Simulation summary

Experiment gives unstrained C (diamond, Fd-3m) a hole mass of 1.1 m_e (300 K). Calculations on C (Fd-3m) (-1.6% biaxial strain in the (001) plane) with revPBE yield a directionally averaged hole effective mass (harmonic mean) of 0.332 m0.
With PBEsol, we obtain for GeS2 (I-42d) (on the lattice of GeSe2) a directionally averaged hole effective mass (harmonic mean) of 1.613 m0.
Calculations on Mg2SiO4 (Fd-3m) (+2.4% uniaxial strain along [001], other dimensions held) with LAK (remark: doubtful) yield a directionally averaged hole effective mass (harmonic mean) of 5.453 m0.
Calculations on cubic lithium antimonide with LDA yield a directionally averaged hole effective mass (harmonic mean) of 0.274 m0.
With GFN1-xTB (tight binding), we obtain for B8P7N (P3m1) a directionally averaged hole effective mass (harmonic mean) of 0.331 m0, a modulus of rigidity (Hill average) of 147.3 GPa, a VRH-averaged elastic modulus E of 346.0 GPa, a maximum zone-centre phonon frequency ω_max of the modelled cell of 834.7 1/cm, an excess enthalpy over a mechanical mixture of P63mc BN and P63mc BP of 145.9 meV atom⁻¹ and a Hill-averaged Poisson ratio of 0.175.
Calculations on MgZnSe2 (#8) with GLLB-SC yield a directionally averaged hole effective mass (harmonic mean) of 0.465 m0.
With rSCAN, we obtain for ScInN2 (#115) (+0.5% (001) biaxial strain) a directionally averaged hole effective mass (harmonic mean) of 1.152 m0, an E_strain of 0.053 meV atom⁻¹ and a mean in-plane stress σ_∥ (positive = tensile) of 0.748 GPa.
With PBEsol, we obtain for BeMoO4 (F-43m) (remark: doubtful) a directionally averaged hole effective mass (harmonic mean) of 2.416 m0.
Calculations on Ruddlesden-Popper Ba2SnO4 (I4/mmm) (+1.6% uniaxial strain along [001], other dimensions held) with optB88-vdW (remark: doubtful) yield a directionally averaged hole effective mass (harmonic mean) of 1.373 m0.
With r2SCAN, we obtain for HfNiGe (#216) (-2.4% (001) biaxial strain) a directionally averaged hole effective mass (harmonic mean) of 0.474 m0, an E_strain of 19.38 meV atom⁻¹ and a mean in-plane stress σ_∥ (positive = tensile) of -7.976 GPa.
With TPSS, we obtain for AlBN2 (#115) ([001]–[100] shear strain: +3%) (remark: doubtful) a directionally averaged hole effective mass (harmonic mean) of 1.379 m0.
Calculations on α-quartz silicon dioxide (+2% biaxial strain in (0001), no Poisson relaxation) with LDA (remark: doubtful) yield a directionally averaged hole effective mass (harmonic mean) of 3.711 m0.
With PBE, we obtain for GaBP2 (R3m) a directionally averaged hole effective mass (harmonic mean) of 0.265 m0.
With r2SCAN, we obtain for TiCoAs (#216) (in the TiCoSb lattice) a directionally averaged hole effective mass (harmonic mean) of 0.624 m0 and a maximum site-projected spin moment of 0.000 Bohr magnetons.
Calculations on Rb2PtC2 (#164) (-1.5% (0001) biaxial strain) with PBEsol (remark: doubtful) yield a directionally averaged hole effective mass (harmonic mean) of 0.320 m0.
Calculations on BeZnSe2 (R3m) with r2SCAN yield a directionally averaged hole effective mass (harmonic mean) of 0.364 m0.
Calculations on AlB2N2P (#119) (+1.2% (001) biaxial strain) with PBE yield a directionally averaged hole effective mass (harmonic mean) of 0.406 m0, an E_strain of 3.190 meV atom⁻¹ and a mean in-plane stress σ_∥ (positive = tensile) of 4.643 GPa.
Experimentally, unstrained GaP (F-43m) has a hole mass of 0.6 m_e (weighted average). Calculations on gallium(III) phosphide (GaP) (-0.75% (001) biaxial strain) with rSCAN yield a directionally averaged hole effective mass (harmonic mean) of 0.226 m0, an E_strain of 1.128 meV atom⁻¹ and a mean in-plane stress σ_∥ (positive = tensile) of -1.159 GPa.
In experiments on unstrained AlSb (F-43m), the hole mass is 0.4 m_e. Calculations on aluminum antimonide (AlSb) (ε_[111] = +0.75%, uniaxial) with optB88-vdW yield a directionally averaged hole effective mass (harmonic mean) of 0.162 m0, an E_strain of 0.459 meV atom⁻¹ and a σ (uniaxial, tension positive) of 0.663 GPa.
Measurements on CuI (F-43m) find a hole mass of 1.4 m_e (γ). With PBE, we obtain for gamma-cuprous iodide a directionally averaged hole effective mass (harmonic mean) of 0.427 m0.
With r2SCAN, we obtain for rock-salt calcium sulphide (at a pressure of 3 GPa) a directionally averaged hole effective mass (harmonic mean) of 0.493 m0.
With PBEsol, we obtain for zinc gallium selenide (ZnGa2Se4) (#82) (in the ZnGa2S4 lattice) a directionally averaged hole effective mass (harmonic mean) of 0.227 m0.
With PBEsol, we obtain for BaMg2Sb2 (P-3m1) (at 3 GPa) a directionally averaged hole effective mass (harmonic mean) of 0.229 m0.
Calculations on germanium carbide (GeC) (#166) with PBE+D3 yield a directionally averaged hole effective mass (harmonic mean) of 0.313 m0.